DFT results

rSCAN run on rhombohedral cadmium tin arsenide(11-20) surface [R-3m], slab thickness = 8.0 Å finished: E_vac − E_F = 4.82 eV
DFT-PBE run on HfPtSi [Pnma], (001) surface, 7.6 Å film finished: E_vac − E_F = 4.07 eV
DFT-HSE06 run on monoclinic Sn2TeSSe2 [P2/m], two-dimensional crystal, N = 2 layers finished: E_vac − E_F = 5.68 eV
vdW-DF-cx run on monoclinic Ni3Al4(001) surface [C2/m], slab thickness = 4.5 Å finished: E_vac − E_F = 4.16 eV
DFT-PBE run on hexagonal Mn3Ir(0001) surface [P63/mmc], slab thickness = 6.0 Å (remark: doubtful) finished: E_vac − E_F = 4.77 eV
DFT-PBEsol run on Pd2GeSi [Pmn21], (100) surface, 3.5 Å film finished: E_vac − E_F = 4.74 eV
DFT (LDA) run on cubic Fe3Sn(110) surface [Fm-3m], slab thickness = 6.3 Å finished: E_vac − E_F = 4.61 eV
DFT-PBEsol run on W2MoSi6 [C222], (001) surface, 6.6 Å film finished: E_vac − E_F = 4.45 eV
DFT (LDA) run on CrCo, (110)-oriented slab, ~9 Å slab cut parallel to the {100} planes of the cubic parent structure finished: E_vac − E_F = 4.93 eV
DFT-PBEsol run on trigonal Te [P3121], (10-11) surface, 8.4 Å film finished: E_vac − E_F = 5.31 eV [experiment: Te (P3121): work function 5 eV (photoelectric)]
DFT-PBEsol run on Nb [Im-3m], (001) surface, 4.9 Å film finished: E_vac − E_F = 3.75 eV [experiment: work function 4.02 eV (bcc, single crystal, (001) face)]
PBE+U run on monoclinic Mg3Zn2O5(100) surface [C2/m], slab thickness = 8.6 Å finished: E_vac − E_F = 4.96 eV